First-principles data

- Rb<sub>2</sub>SnTe<sub>5</sub> in I4/mcm: r2SCAN+rVV10 shifted to the HSE06 gap ordinary index n<sub>o</sub> at 589 nm (E ⊥ c) 2.60, real part of the refractive index for E ∥ c at 589 nm 3.24
- Sr<sub>6</sub>Bi<sub>2</sub>SbN in P2<sub>1</sub>/c: r2SCAN+rVV10 bismuth 6s occupation number per atom 1.8, mean energy of the filled bismuth 6s states measured from the valence band edge -9.73 eV, bismuth 6p occupation number per atom 4.9, mean energy of the filled bismuth 6p states measured from the valence band edge -1.17 eV, antimony 5s occupation number per atom 1.8, mean energy of the filled antimony 5s states measured from the valence band edge -7.89 eV
- NbMoSi in P-62m: DFT-r2SCAN formation energy per atom -0.6 eV per atom
- In<sub>3</sub>TaO<sub>7</sub> in P-1: DFT-r2SCAN electron effective mass m<sub>e</sub>* at 15° from a 0.27 m0, m<sub>e</sub>* at 19° from the (010) plane normal 0.30 m0, effective electron mass at 10° to the ab-plane normal 0.36 m0
- PtInGa<sub>3</sub> in P2<sub>1</sub>/m: DFT-r2SCAN colour parameter L* 87, colour parameter a* 0.00, colour coordinate b* -1, C* 1
- Ca<sub>3</sub>La<sub>2</sub>Ir<sub>2</sub> in C2/m: DFT-r2SCAN ε<sub>1</sub> at 633 nm 0.21, imaginary permittivity ε″ at 633 nm 12
- Sr2CaAu6 in P6/mmm: DFT-r2SCAN colour parameter L* 75, colour parameter a* -9, colour coordinate b* 9, C* 13
- Cs2Li2NpTe4 in C2/m: r2SCAN+rVV10 d<sub>NN</sub>(Li–Te) 2.75 angstrom, d<sub>NN</sub>(Np–Te) 3.05 angstrom, d<sub>NN</sub>(Cs–Te) 3.84 angstrom
- Mg<sub>5</sub>Rh<sub>4</sub>Cu in P4/mmm: DFT-r2SCAN G 60.5 GPa, elastic modulus (E) 154 GPa, Poisson's ratio (μ) 0.28, density 6.69 g/cc, incompressibility K 115 GPa, universal elastic anisotropy index 0.36
- ordered Cs<sub>0.4</sub>Rb<sub>0.6</sub>H in C2/m: r2SCAN+rVV10 shifted to the HSE06 gap refractive index extrapolated to infinite wavelength 1.65, optical dielectric constant 2.74, refractive index at 589 nm 1.71, Δn (long-wavelength limit) 0.011, Δn(589 nm) 0.013, reciprocal dispersive power 16
- C<sub>7</sub>H<sub>9</sub>LiO<sub>9</sub>S in P-1: r2SCAN+rVV10 avg. Bader charge (Li) 0.91 e, avg. Bader charge (H) 0.53 e, avg. Bader charge (C) 0.38 e, avg. Bader charge (O) -1.30 e, avg. Bader charge (S) 3.38 e
- SrGeN<sub>2</sub> in Pbca: DFT-r2SCAN energy above the hull (EAH) 33 meV atom⁻¹, cohesive energy 4.51 eV per atom, density 5.41 g/cc
- YZr<sub>2</sub>F<sub>11</sub> in Ibam: DFT-r2SCAN electron effective mass along a 1.8 m0, b-axis electron effective mass 2.4 m0, effective mass of electrons along the crystallographic c axis 43 m0
- SrLa<sub>2</sub>Rh<sub>4</sub>As<sub>4</sub> in Pmmm: DFT-r2SCAN volume-normalised absorption cross-section of a small spherical particle in water over 400–700 nm 18 μm²/μm³, volume-normalised absorption cross-section of a small spherical particle in water over 700–1350 nm 5.6 μm²/μm³
- Sc<sub>6</sub>Ru<sub>5</sub>Ga in Immm: DFT-r2SCAN Im ε<sub>inter</sub> at ħω = 0.5 eV 96, Im ε<sub>inter</sub> at ħω = 0.75 eV 71, Im ε<sub>inter</sub> at ħω = 1 eV 37, Im ε<sub>inter</sub> at ħω = 1.25 eV 21, Im ε<sub>inter</sub> at ħω = 1.5 eV 16, Im ε<sub>inter</sub> at ħω = 2 eV 14
- Ca2In3Sn3 in Pmmm: DFT-r2SCAN indium 5s occupation number per atom 1.4, DOS-weighted average of E − E<sub>F</sub> over occupied In 5s states -5.00 eV, indium 5p occupation number per atom 2.1, DOS-weighted average of E − E<sub>F</sub> over occupied In 5p states -3.09 eV, tin 5s occupation number per atom 1.6, DOS-weighted average of E − E<sub>F</sub> over occupied Sn 5s states -6.85 eV
- BaSiSe<sub>3</sub> in P2<sub>1</sub>/c: r2SCAN+rVV10 conduction-band effective mass 2.20 m0
- Cs<sub>3</sub>LaDy<sub>2</sub>Se<sub>6</sub> in C2/m: r2SCAN+rVV10 shifted to the HSE06 gap n(589 nm, E ⊥ ab) 2.34, index of refraction along b at a wavelength of 589 nm 2.44, refractive index n<sub>a</sub> at 589 nm 2.44
- La3AsO7 in Cmcm: DFT-r2SCAN electric field gradient V<sub>zz</sub> at As 12.0 ×10²¹ V/m², quadrupole asymmetry parameter for arsenic 0.08, abs(C<sub>Q</sub>) for As 89.9 MHz, highest-frequency As NQR line 45.0 MHz
- Cr2N in I41/amd: DFT-r2SCAN density of electronic states at ε<sub>F</sub> 0.61 per eV per atom
- MgPdAuGa in Pmmm: DFT-r2SCAN abs(C<sub>Q</sub>) for Pd 36.0 MHz, highest-frequency Pd NQR line 10.8 MHz, electric field gradient V<sub>zz</sub> at Ga -3.11 ×10²¹ V/m², quadrupole asymmetry parameter for gallium 0.79, abs(C<sub>Q</sub>) for Ga 12.8 MHz, highest-frequency Ga NQR line 7.06 MHz
- Y2ZnGa3 in Fmmm: DFT-r2SCAN Y 4d partial density of states at the Fermi level per eV per Y atom 0.93, Zn 3d partial density of states at the Fermi level per eV per Zn atom 0.017, Ga 4s partial density of states at the Fermi level per eV per Ga atom 0.011, Ga 4p partial density of states at the Fermi level per eV per Ga atom 0.26
- FeIr6Zn in P4/mmm: DFT-r2SCAN iron 3d occupation number per atom 6.5, DOS-weighted average of E − E<sub>F</sub> over occupied Fe 3d states -3.55 eV, iridium 5d occupation number per atom 8.0, DOS-weighted average of E − E<sub>F</sub> over occupied Ir 5d states -3.32 eV, zinc 3d occupation number per atom 10, DOS-weighted average of E − E<sub>F</sub> over occupied Zn 3d states -7.25 eV
- FeMgO10Si4 in P4/ncc: r2SCAN+U formation energy per atom -2.9 eV per atom